Within r2SCAN, TiP-type HfP (P63/mmc) is found to have an in-plane strain for the best match to the AlN(0001) substrate without symmetry breaking of 2.1 %, a MCIA on AlN(0001) (mismatch ≤ 2%) of 109 Å² and a strain ε at the optimal simple lattice match with AlN(0001) of 15.2 %.
Within r2SCAN, NaCl-type thorium monophosphide is found to have an in-plane strain for the best match to the AlN(0001) substrate without symmetry breaking of 13.6 %, a MCIA on AlN(0001) (mismatch ≤ 2%) of 59 Å² and a strain ε at the optimal simple lattice match with AlN(0001) of 18 %.